Q: What does r2SCAN give for Sr2SnS4 (P21/m)?
A: The average distance from the Sn site to its 4 nearest neighbors is 2.381 angstrom.

Q: What does r2SCAN give for ordered Sn0.5Ge0.5N (I-42d) (on the lattice of ZnGeN2) (remark: doubtful: two programs disagree under PBEsol)?
A: The average distance from the Sn site to its 4 nearest neighbors is 2.172 angstrom.